Simulation summary

Ra2Ag5CmS6 (#12) by r2SCAN -> occupied S 3p band centre relative to the VBM -2.57 eV
Ag2BiSbS4 (Imma) by r2SCAN -> occupied Sb 5s band centre relative to the VBM -8.58 eV, Sb 5p PDOS per atom integrated over occupied states 2.3, S 3p PDOS per atom integrated over occupied states 4.7, occupied S 3p band centre relative to the VBM -3.44 eV
Au1 Cs1 P1 S1 Se2 (#12) by r2SCAN+rVV10 -> occupied Se 4p band centre relative to the VBM -2.58 eV, S 3p PDOS per atom integrated over occupied states 4.7, occupied S 3p band centre relative to the VBM -2.24 eV
Cl2 Re3 S4 Tl1 (#2) by r2SCAN+rVV10 -> occupied S 3p band centre relative to the VBM -3.17 eV, Cl 3p PDOS per atom integrated over occupied states 5.4, occupied Cl 3p band centre relative to the VBM -2.61 eV
RbCuHfTe2S (Cmcm) by r2SCAN+rVV10 -> occupied Te 5s band centre relative to the VBM -11.40 eV, Te 5p PDOS per atom integrated over occupied states 4.7, occupied Te 5p band centre relative to the VBM -2.88 eV, S 3p PDOS per atom integrated over occupied states 4.9, occupied S 3p band centre relative to the VBM -4.03 eV
Ba2 S2 Se2 Ti1 (#139) by r2SCAN+rVV10 -> occupied S 3p band centre relative to the VBM -2.75 eV
cesium gold thorium selenide Cs2Au2ThSe4 (#12) by r2SCAN+rVV10 -> occupied Th 5f band centre relative to the VBM -1.72 eV, Se 4p PDOS per atom integrated over occupied states 4.8, occupied Se 4p band centre relative to the VBM -2.68 eV
barium gold protactinium sulfide Ba2AuPaS5 (#36) by r2SCAN+rVV10 -> occupied Pa 5f band centre relative to the VBM -2.20 eV, S 3p PDOS per atom integrated over occupied states 4.8, occupied S 3p band centre relative to the VBM -2.90 eV